## surface reaction CCCH₂CH₂CH(O)CO_ads → CCCH₂CH₂CH(C)O_ads + O_ads on single-crystal Ir(100)
rev-vdW-DF2 results
d(C–O) at the transition state for the bond being cleaved: 1.92 angstrom
abs(ν_imag) at the TS, rigid slab: 379 cm^-1
net adsorbate charge at the transition state from Bader analysis: -1.56 e
ΔE_ZPE‡ for the forward reaction: -0.06 eV

## surface reaction HCOO_ads → HCO_ads + O_ads on single-crystal Rh(100)
rev-vdW-DF2 results
d(C–O) at the transition state for the bond being cleaved: 1.93 angstrom
abs(ν_imag) at the TS, rigid slab: 395 cm^-1
net adsorbate charge at the transition state from Bader analysis: -0.87 e
ΔE_ZPE‡ for the forward reaction: -0.08 eV